Calculations on SrYSc4Ga2Si2S2 [Pmmn] with PBEsol yield a modulus of rigidity of 58 GPa and an elastic modulus (E) of 141 GPa.
Calculations on Y7Ga16Sb [Cm] with r2SCAN yield a modulus of rigidity of 44 GPa and an elastic modulus (E) of 109 GPa.
Calculations on NaHf2RuO7 [Cmcm] with r2SCAN yield a modulus of rigidity of 96 GPa and an elastic modulus (E) of 240 GPa.
Calculations on InGeSe [R-3m] with r2SCAN+rVV10 yield a modulus of rigidity of 20 GPa and an elastic modulus (E) of 51 GPa.
Calculations on Al2VO4 [Imma] with r2SCAN+U yield a modulus of rigidity of 115 GPa and an elastic modulus (E) of 292 GPa.
Calculations on Mg10Cd4SnTe16 [Pma2] with r2SCAN+rVV10 yield a modulus of rigidity of 13 GPa and an elastic modulus (E) of 35 GPa.
With r2SCAN+D4, we obtain for BiSbSe2S [C2/m] a modulus of rigidity of 16 GPa and an elastic modulus (E) of 41 GPa.
With r2SCAN, we obtain for TaMo2Te4 [P-1] a modulus of rigidity of 20 GPa and an elastic modulus (E) of 50 GPa.
Calculations on Ni6Mo2Sb2O17 [R32] with r2SCAN+U+rVV10 yield a modulus of rigidity of 49 GPa and an elastic modulus (E) of 125 GPa.
Calculations on SnGeTeS [R3m] with r2SCAN+rVV10 yield a modulus of rigidity of 24 GPa and an elastic modulus (E) of 59 GPa.
With r2SCAN, we obtain for Ga7Se10 [R32] a modulus of rigidity of 19 GPa and an elastic modulus (E) of 46 GPa.
Calculations on V3Mn5Si16 [C2/m] with r2SCAN yield a modulus of rigidity of 151 GPa and an elastic modulus (E) of 361 GPa.
Calculations on La4CrHfRu2O12 [P21/c] with r2SCAN yield a modulus of rigidity of 62 GPa and an elastic modulus (E) of 168 GPa.
With r2SCAN+D4, we obtain for Y4As2S3 [P2/m] a modulus of rigidity of 21 GPa and an elastic modulus (E) of 53 GPa.
Calculations on PbNdMgTaO6 [R3] with r2SCAN yield a modulus of rigidity of 67 GPa and an elastic modulus (E) of 171 GPa.
Calculations on Fe3Ni2Si3 [P63/mcm] with r2SCAN yield a modulus of rigidity of 86 GPa and an elastic modulus (E) of 224 GPa.
With r2SCAN, we obtain for BaRu2Al9 [P6/mmm] a modulus of rigidity of 43 GPa and an elastic modulus (E) of 109 GPa.
Calculations on PdAuBi3 [P21/m] with r2SCAN+rVV10 yield a modulus of rigidity of 15 GPa and an elastic modulus (E) of 42 GPa.
Calculations on Ba2HgSe2 [P4/nmm] with r2SCAN+rVV10 yield a modulus of rigidity of 15 GPa and an elastic modulus (E) of 40 GPa.
With r2SCAN, we obtain for Cs2Sn(IO3)6 [R-3] a modulus of rigidity of 19 GPa and an elastic modulus (E) of 47 GPa.
Calculations on NiRhBi4 [Cm] with r2SCAN+rVV10 yield a modulus of rigidity of 19 GPa and an elastic modulus (E) of 51 GPa.
Calculations on Sc5Ru3 [P63/mcm] with r2SCAN yield a modulus of rigidity of 39 GPa and an elastic modulus (E) of 104 GPa.
With r2SCAN+rVV10, we obtain for CaTb6PtI12 [R-3] a modulus of rigidity of 15 GPa and an elastic modulus (E) of 36 GPa.
With r2SCAN, we obtain for Sc3Mo8N16 [R-3m] a modulus of rigidity of 168 GPa and an elastic modulus (E) of 423 GPa.